| Formula | Case | Functional | Remark | Result |
|---|---|---|---|---|
| α-cristobalite SiO<sub>2</sub>(101) with a surface fluorine density of 4.9 nm⁻² | etch step (*O)3SiF + CF4(g) → (*O)2SiF2 + *OCF3 (CF4 breaking the Si-O back bond), 1.63 nm² cell | HSE06-D3(BJ)//r²SCAN+rVV10 | not checked against measurements | adsorption energy ΔE<sub>ads</sub> of the unreacted species (more negative = more strongly bound) -0.14 eV; E(product) − E(separated reactants) 0.64 eV |
| fluorinated wurtzite ZnO(10-10), with 11.9 F per nm² | ligand transfer F* + SiCl2(CH3)2 → Cl* + SiFCl(CH3)2, which hands Cl to a top Zn atom (originally bonded to 4 F and 1 O), 1.34 nm² cell | RPBE//r²SCAN+rVV10 | not checked against measurements; the surface is metastable, as it has a lower form | adsorption energy E<sub>ads</sub> prior to reaction, with negative values for exothermic adsorption 0.46 eV; energy change of reaction, separated reactants to products after desorption -0.83 eV; energy change from the separated reactants to the products as adsorbed, desorption not included -0.73 eV; desorption energy of the volatile product -0.10 eV |
| fluorine-passivated α-Al<sub>2</sub>O<sub>3</sub>(0001) with 15.3 fluorine atoms per nm² | ligand transfer F* + BCl3 → Cl* + BFCl2, which hands Cl to a top Al atom (originally bonded to 3 O and 3 F), 1.37 nm² cell | r²SCAN+rVV10 | not checked against measurements | adsorption energy E<sub>ads</sub> prior to reaction, with negative values for exothermic adsorption -0.30 eV; energy change of reaction at infinite separation of reactants and products, using the lowest-energy form of the surface found 0.54 eV |
| Mo (110) surface, no adsorbates | etch step NF3(g) → F (on 3 Mo) + NF2 (on 1 Mo) (NF3 breaking its N-F bond), 1.12 nm² cell | RPBE//r²SCAN+rVV10 | not checked against measurements | adsorption energy E<sub>ads</sub> prior to reaction, with negative values for exothermic adsorption 0.19 eV; E(product) − E(separated reactants) -3.35 eV |
| Si<sub>0.5</sub>Ge<sub>0.5</sub>(100)-(2×1) with its dimer atoms each bearing one H | etch step (*Si)2(*SiH)GeH + HF(g) → (*Si)(*SiH)GeHF + *SiH (HF breaking the Ge-Si back bond), at a site where one Ge atom starts bonded to H at 1.54, Si at 2.40, Si at 2.41, Si at 2.44 Å, 1.22 nm² cell | r²SCAN+rVV10 | not checked against measurements; one random arrangement of the alloy | adsorption energy E<sub>ads</sub> prior to reaction, with negative values for exothermic adsorption -0.23 eV; E(product) − E(separated reactants) 0.26 eV |
| bare GaAs(001)-c(4×4) (β structure) | reaction Zn(C2H5)2(g) → ZnC2H5* + C2H5* (dissociative adsorption) at the two atoms of one dimer (bare As and bare As), the dimer is the middle one of its block, 1.28 nm² cell | rev-vdW-DF2//r²SCAN+rVV10 | not checked against measurements | E<sub>ads</sub> of the unreacted molecule (negative = bound) -0.51 eV |
| H-terminated Si(110) except at the reaction site | reaction Al(CH3)3(g) → Al(CH3)2* + CH3* (dissociative adsorption) at two bonded surface atoms (bare Si and bare Si), 1.25 nm² cell | rev-vdW-DF2//r²SCAN+rVV10 | not checked against measurements | E<sub>ads</sub> of the unreacted molecule (negative = bound) -0.75 eV; energy of the product relative to the separated reactants -2.45 eV |
| H-covered InP(001)-2×2 | reaction GaCH3(g) + H* → GaH(CH3)* (insertion in a surface bond) at a surface P atom, one H on each dimer, 1.39 nm² cell | rev-vdW-DF2//r²SCAN+rVV10 | not checked against measurements | E<sub>ads</sub> of the unreacted molecule (negative = bound) -0.66 eV; energy of the product relative to the separated reactants -1.41 eV |
| β-Si<sub>3</sub>N<sub>4</sub>(0001) at surface densities of 6.0 Cl nm⁻² and 6.0 NH nm⁻² | etch step (*N)2(*NH)SiCl + H2O(g) → (*N)2(*NH)Si(OH) + HCl(g) (H2O replacing Cl), 1.50 nm² cell | RPBE//r²SCAN+rVV10 | not checked against measurements | adsorption energy ΔE<sub>ads</sub> of the unreacted species (more negative = more strongly bound) 0.05 eV; ΣE(isolated products) − ΣE(isolated reactants) -0.25 eV; energy of reaction from infinitely separated reactants to surface-bound products prior to desorption -0.25 eV; desorption energy E<sub>des</sub> of the volatile product 0.00 eV |
| Ge(100)-(2×1), with one OH and one H on each dimer, and every OH on the same side of the row | reaction O-H* + SiH3(NiPr2) → O-SiH3* + HNiPr2 (first ligand exchange), 1.28 nm² cell | rev-vdW-DF2//r²SCAN+rVV10 | not checked against measurements | E<sub>ads</sub> of the unreacted molecule (negative = bound) -0.69 eV; energy change on going from the separated reactants to the separated products -0.66 eV; reaction energy for the lowest-energy site found, between separated reactants and separated products -0.71 eV |
| fluorinated monoclinic HfO2(-111), with 18.3 F per nm² | ligand transfer F* + SiCl2(CH3)2 → Cl* + SiFCl(CH3)2, which hands Cl to a top Hf atom (originally bonded to 5 F and 3 O), 1.31 nm² cell | r²SCAN+rVV10 | not checked against measurements; the starting site has a lower form; the surface is metastable, as it has a lower form | adsorption energy E<sub>ads</sub> prior to reaction, with negative values for exothermic adsorption -0.57 eV; energy change from the separated reactants to the products as adsorbed, desorption not included 0.63 eV |
| otherwise hydrogen-covered (0001) face of 4H-SiC with bilayer steps | reaction NH3(g) → NH2* + H* (dissociative adsorption; NH2 goes to the Si atom and H to the C atom) at an atom of a step's edge and the lower terrace's nearest (bare C and bare Si), 2.62 nm² cell | rev-vdW-DF2//r²SCAN+rVV10 | not checked against measurements | E<sub>ads</sub> of the unreacted molecule (negative = bound) -0.27 eV; energy of the product relative to the separated reactants -3.97 eV |
| uncovered Nb(110) surface | reaction SiMe3(NMe2) → SiMe3* + NMe2* (dissociative adsorption), 1.23 nm² cell | rev-vdW-DF2//r²SCAN+rVV10 | not checked against measurements; its electronic state is in doubt | E<sub>ads</sub> of the unreacted molecule (negative = bound) -0.93 eV |
| clean Si(001)-(2×1) surface with one Sn substituted just below the reaction site | reaction SiH4(g) → SiH3* + H* (dissociative adsorption) at the two atoms of one dimer (bare Si and bare Si), 2.36 nm² cell | RPBE//r²SCAN+rVV10 | not checked against measurements | E<sub>ads</sub> of the unreacted molecule (negative = bound) 0.03 eV; energy of the product relative to the separated reactants -1.66 eV |
| uncovered Ru(0001) surface | reaction MoO2Cl2 → MoO2Cl* + Cl* (dissociative adsorption), 1.01 nm² cell | RPBE//r²SCAN+rVV10 | not checked against measurements | E<sub>ads</sub> of the unreacted molecule (negative = bound) -1.13 eV; energy of the product relative to the separated reactants -1.39 eV; reaction energy relative to the separated reactants, product at the best site found -1.95 eV |
| AlN(10-10) passivated with NH<sub>2</sub> on Al and H on N, one on each top-layer atom | reaction N-H* + SiH3(NiPr2) → N-SiH3* + HNiPr2 (first ligand exchange), 0.93 nm² cell | ωB97M-V//r²SCAN+rVV10 | not checked against measurements | E<sub>ads</sub> of the unreacted molecule (negative = bound) -0.61 eV; energy change on going from the separated reactants to the separated products -0.23 eV; reaction energy for the lowest-energy site found, between separated reactants and separated products -0.38 eV; E<sub>rxn</sub> with the gaseous product still adsorbed, relative to the separated reactants -0.60 eV; desorption energy of the gas-phase product 0.36 eV |
| AlF<sub>3</sub>/α-AlF<sub>3</sub>(01-12) with one AlF<sub>3</sub> unit added | ligand transfer F* + SiCl3(CH3) → Cl* + SiFCl2(CH3), which hands Cl to the added Al atom (originally bonded to 5 F), 1.92 nm² cell | r²SCAN+rVV10 | not checked against measurements | adsorption energy E<sub>ads</sub> prior to reaction, with negative values for exothermic adsorption -0.82 eV; energy change of reaction, separated reactants to products after desorption -0.21 eV; energy change from the separated reactants to the products as adsorbed, desorption not included -1.35 eV; desorption energy of the volatile product 1.14 eV |
| (100) HfF<sub>4</sub> | ligand transfer F* + Hhfac → hfac* + HF, which hands hfac to a top Hf atom (originally bonded to 6 F), 1.52 nm² cell | RPBE//r²SCAN+rVV10 | not checked against measurements | adsorption energy E<sub>ads</sub> prior to reaction, with negative values for exothermic adsorption 0.32 eV; energy change of reaction, separated reactants to products after desorption 0.52 eV; energy change from the separated reactants to the products as adsorbed, desorption not included 0.66 eV; desorption energy of the volatile product -0.14 eV |
| otherwise adsorbate-free GaN(11-20) surface | reaction NH3(g) + H* → NH2* + H2(g) (exchange with a surface group; the molecule's H atom bonds to the surface group's H atom, and the rest of the molecule stays on the surface) at a surface Ga atom, 1.14 nm² cell | HSE06-D3(BJ)//r²SCAN+rVV10 | not checked against measurements | E<sub>ads</sub> of the unreacted molecule (negative = bound) -1.92 eV; energy change on going from the separated reactants to the separated products -0.10 eV; E<sub>rxn</sub> with the gaseous product still adsorbed, relative to the separated reactants -0.20 eV; desorption energy of the gas-phase product 0.10 eV |
| hydroxylated bixbyite In2O3(111), with 3.4 bridging OH per nm² | reaction OH* + aniline → NHPh* + H2O (surface group's replacement), 1.78 nm² cell | RPBE//r²SCAN+rVV10 | not checked against measurements | E<sub>ads</sub> of the unreacted molecule (negative = bound) 0.22 eV; reaction energy for the lowest-energy site found, between separated reactants and separated products 0.96 eV |
| hydroxylated monoclinic ZrO<sub>2</sub>(-111) with 4.5 bridging OH/nm² | reaction O-H* + GaMe3 → O-GaMe2* + CH4 (first ligand exchange), 1.33 nm² cell | rev-vdW-DF2//r²SCAN+rVV10 | not checked against measurements | E<sub>ads</sub> of the unreacted molecule (negative = bound) -1.05 eV; energy change on going from the separated reactants to the separated products -0.89 eV; reaction energy for the lowest-energy site found, between separated reactants and separated products -1.73 eV; E<sub>rxn</sub> with the gaseous product still adsorbed, relative to the separated reactants -1.08 eV; desorption energy of the gas-phase product 0.19 eV |
| (0001) LaF<sub>3</sub> | ligand transfer F* + AlCl(CH3)2 → Cl* + AlF(CH3)2, which hands Cl to a top La atom (originally bonded to 9 F), 1.33 nm² cell | ωB97M-V//r²SCAN+rVV10 | not checked against measurements | adsorption energy E<sub>ads</sub> prior to reaction, with negative values for exothermic adsorption -1.92 eV; energy change of reaction, separated reactants to products after desorption -0.44 eV; energy change from the separated reactants to the products as adsorbed, desorption not included -2.54 eV; desorption energy of the volatile product 2.11 eV |
| GaF<sub>3</sub>(01-12) at its fivefold site | ligand transfer F* + Hacac → acac* + HF, which hands acac to a top Ga atom (originally bonded to 5 F), 2.01 nm² cell | HSE06-D3(BJ)//r²SCAN+rVV10 | not checked against measurements | adsorption energy E<sub>ads</sub> prior to reaction, with negative values for exothermic adsorption -2.02 eV; energy change of reaction, separated reactants to products after desorption -1.05 eV; energy change of reaction at infinite separation of reactants and products, using the lowest-energy form of the surface found -1.16 eV |